Calculated properties

formula & space group & system & theory & N(E) within ~0.2 eV of E$_F$ [states/eV per atom] \\
\hline
YLiGa & P63/mmc & at 4 GPa & WC & 1.048 \\
ordered In$_{0.4}$Al$_{0.6}$As & R-3m & - & r2SCAN & 0.437 \\